## Mg$_2$YPd(001) in Cmcm, orthorhombic, film thickness 16.5 Å
r²SCAN results
γ$_{surf}$: 1.00 J/m^2

## Sc2TiRu3Si3 in Amm2
HSE12 results
electronic density of states near the Fermi level (within about 0.2 eV): 0.167 states/eV per atom